DFT results

1. Au2AgIn [No. 139]: optB86b-vdW ΔH_f -0.12 eV/atom
2. In6AlSb7 [No. 160], +0.75% axial strain in the [1-100] direction: PBEsol+D3(BJ) theoretical band-gap energy 0.00 eV
3. Ta8Ru [No. 139], -3% (100) biaxial strain: GGA-PBEsol theoretical band-gap energy 0.00 eV
4. orthorhombic lanthanum titanium trioxide, +6.75% shear, axes [010] and [001]: GGA-PBEsol theoretical band-gap energy 0.00 eV; vs measured: unstrained LaTiO3 (orthorhombic perovskite, Pnma): band gap = 0.2 eV (Mott gap)
5. imiterite (Ag2HgS2): r2SCAN meta-GGA Θ_D (elastic) 162.5 K
6. CrS (chromium monosulfide) [No. 194], +2.4% (0001) biaxial strain: HSE06 hybrid DFT magnetization M 0.00 μB/atom
7. NbPdAg [No. 107]: WC average v_F 1.902 10⁵ m/s
8. Ti4CdSb [No. 187]: SevenNet-l3i5 (machine-learned potential) (remark: without LO-TO splitting) highest optical phonon frequency at Γ 270 1/cm
9. Cr2Rh3 [I4/mmm]: GGA-PBEsol magnetization M 0.83 μB/atom
10. Co2Pt2PdNi [No. 99], +1.5% (001) biaxial strain: GGA-PBEsol density of electronic states g(E) within roughly 0.2 eV on either side of the Fermi level 1.169 states/eV per atom, spin polarization P close to the Fermi level -62.91 %, largest local magnetic moment (spin contribution) 1.916 μB, energy relative to the unstrained structure 5.831 meV atom⁻¹, half-trace of the in-plane stress tensor (compression negative) 4.572 GPa
11. Hf4CoNi3Ge4 [No. 121], +2% (001) biaxial strain: r2SCAN meta-GGA density of electronic states g(E) within roughly 0.4 eV on either side of the Fermi level 0.620 states/eV per atom, energy relative to the unstrained structure 9.357 meV atom⁻¹, half-trace of the in-plane stress tensor (compression negative) 4.787 GPa
12. La2Ag3Al [No. 69], +6.75% shear, axes [001] and [010]: MS-PBEl density of electronic states g(E) within roughly 0.4 eV on either side of the Fermi level 0.760 states/eV per atom
13. ScSe4 [No. 124]: WC ΔH_f -0.80 eV/atom
14. Ti5Pd2 [No. 139]: EAM (force field) (remark: doubtful: it relaxed to a cell whose proportions differ from the given one's by over 8%) bulk modulus K 125 GPa
15. NpCl3 (neptunium(III) chloride) [No. 176], +1% axial strain in the [0001] direction: GGA-PBEsol unit-cell parameter a 7.253 Å, unit cell dimension c 4.236 Å, density 5.910 g/cm³, average nearest-neighbor distance 2.858 Å, smallest first-neighbour distance of chlorine 2.858 Å, maximum distance from Cl to its first-shell neighbors 2.859 Å; vs measured: unstrained NpCl3 (P63/m): density = 5.58 g/cm³; unstrained NpCl3 (hexagonal, P63/m): a = 7.405, c = 4.27 Å
16. MnCu4Hg5 [P4/mmm], -2.4% biaxial strain in the (001) plane: r2SCAN+SOC density of electronic states g(E) within roughly 0.2 eV on either side of the Fermi level 0.299 states/eV per atom, largest local magnetic moment (spin contribution) 4.125 μB, largest single-atom μ_orb (magnitude) 0.010 μB
17. SrZnO2 (strontium zincate) [No. 123]: PET-OMat-S (machine-learned potential) Hill-averaged shear modulus G_H 49.30 GPa, isotropic Young's modulus in the Voigt–Reuss–Hill (VRH) scheme 126.5 GPa, elastic constant C11 194.6 GPa, elastic constant C12 141.7 GPa, elastic constant C13 25.47 GPa, elastic constant C33 150.5 GPa
18. SrCaTiO4 [No. 63]: GGA-PBEsol Θ_D (elastic) 542.2 K
19. Pb2GeBr6 [R-3m]: rev-vdW-DF2 elastic constant C33 22.17 GPa, elastic constant C44 8.82 GPa, Poisson's ratio ν_H in the Hill approximation 0.297
20. MgZnPb2P4O16 [C2/m]: GGA-PBEsol ΔH_f -1.92 eV/atom
21. YScCSe [No. 186]: PET-OMAD-S (machine-learned potential) elastic constant C44 82.14 GPa, Poisson's ratio ν_H in the Hill approximation 0.218, longitudinal sound velocity v_l (polycrystalline) 6.254 km s⁻¹, transverse acoustic velocity v_T in polycrystalline form 3.754 km s⁻¹, Θ_D (elastic) 474.1 K
22. Eu2CuAu3Ge4 [No. 21]: PET-OMat-S (machine-learned potential) volume per atom 20.6 Å3/atom
23. CrMnPt4Al2 [P4mm]: PET-OMat-S (machine-learned potential) elastic constant C44 88.89 GPa, Poisson's ratio ν_H in the Hill approximation 0.320, longitudinal sound velocity v_l (polycrystalline) 4.567 km s⁻¹, transverse acoustic velocity v_T in polycrystalline form 2.348 km s⁻¹, Θ_D (elastic) 319.9 K
24. Mo2In2C [No. 194], -1% (0001) biaxial strain: GGA-PBEsol volume per atom 16.1 Å3/atom